1. ZrPd2Bi (space group P4/mmm): r2SCAN permittivity at 633 nm (ε1) 2.7, permittivity at 633 nm (ε2) 19
2. monoclinic RbSbC2O6 (space group C2/c): r2SCAN mean electron mass 6.70 electron masses